one Pb atom on free-standing 1H-MoS2 single layer with one column of S (upper and lower) substituted by O (saddle-point geometry for through-sheet diffusion) was studied in r²SCAN+rVV10, where its distance from the sheet's mid-plane equals 0.00 Å, its Bader charge of Pb equals 0.99 e, its Hirshfeld moment of Pb equals 0.00 μB, its net spin moment equals 0.0 μB, its shortest Pb-O distance equals 2.10 Å and its shortest Pb-Mo distance equals 2.46 Å.

Within r²SCAN+rVV10, a single F atom on pristine freestanding graphene (where it comes down on the surface) is found to have a distance from the sheet's mid-plane of 1.76 Å, a Bader charge of F of -0.58 e, a magnetic moment in the PAW sphere of F of 0.07 μB, a shortest distance from the guest F to the sheet's C of 1.53 Å and a largest displacement of an atom of the sheet of 0.47 Å.

single Xe atom on free-standing graphene, V6 vacancy (one missing hexagon) (TS geometry for crossing the membrane) was studied in r²SCAN+rVV10, where its distance from the sheet's mid-plane equals 0.44 Å, its lateral distance from the defect's centre equals 0.00 Å, its Bader charge of Xe equals 0.23 e, its shortest distance from the guest Xe to the sheet's C equals 2.97 Å, its widening of the opening (mean in-plane move of the nearest atoms away from the guest) equals 0.01 Å and its largest displacement of an atom of the sheet equals 0.01 Å.

Ti adatom on freestanding pristine 1H-WSe2 monolayer, biaxially stretched by 4% (in its most strongly bound position) was studied in r²SCAN+rVV10 (remark: at its deepest site the atom has taken the place of one W, which it pushed off), where its distance from the sheet's mid-plane equals 0.00 Å, its Bader charge of Ti equals 1.43 e, its Hirshfeld moment of Ti equals 0.00 μB, its net spin moment equals 0.0 μB, its shortest Ti-Se distance equals 2.42 Å and its shortest Ti-W distance equals 2.47 Å.